First-principles data

compound  system  functional  remark  result
8-formula-unit perovskite SrZrO₃ cell containing 2 In in place of Zr and 1 vacant O site  cell relaxed to zero stress, most favorable configuration found, in space group Pm, pseudocubic coordinate system with a ≤ b ≤ c  r2SCAN+rVV10  not checked against measurements; includes local shifts around the defects  mean polar displacement of Zr along a 0.000 Å; mean polar displacement of Zr along b 0.023 Å; mean polar displacement of Zr along c 0.022 Å; ionic polarization from formal charges 2.8 μC/cm²
Mg-substituted perovskite BaZrO₃ (1 Mg on Ba sites per 8 formula units)  stress-free, space group Amm2, pseudocubic axes a ≤ b ≤ c  r2SCAN+rVV10  not checked against measurements; includes local shifts around the defects  mean polar displacement of Zr along a 0.000 Å; mean polar displacement of Zr along b 0.062 Å; mean polar displacement of Zr along c 0.062 Å
perovskite SrZrO3 with 1 Cd for Sr in 8 formula units  stress-free, space group Pm, pseudocubic axes a ≤ b ≤ c  DFT-PBEsol  not checked against measurements; includes local shifts around the defects  mean polar displacement of Zr along a 0.016 Å; mean polar displacement of Zr along b 0.004 Å; mean polar displacement of Zr along c 0.000 Å
perovskite BaZrO₃ with 1 La and 1 Li both substituting for Ba per 8 formula units  cell relaxed to zero stress, most favorable configuration found, in space group Pm, pseudocubic coordinate system with a ≤ b ≤ c  DFT-PBEsol  not checked against measurements; includes local shifts around the defects  mean polar displacement of Zr along a 0.000 Å; mean polar displacement of Zr along b 0.019 Å; mean polar displacement of Zr along c 0.032 Å
(In, F) co-substituted perovskite SrZrO₃ (1 In on Zr sites and 1 F on O sites per 8 formula units)  zero-stress geometry in P1, lowest-energy atomic arrangement found, axes chosen so that apc ≤ bpc ≤ cpc  r2SCAN+rVV10  not checked against measurements; includes local shifts around the defects  mean polar displacement of Zr along a 0.002 Å; mean polar displacement of Zr along b 0.006 Å; mean polar displacement of Zr along c 0.020 Å; ionic polarization from formal charges 1.5 μC/cm²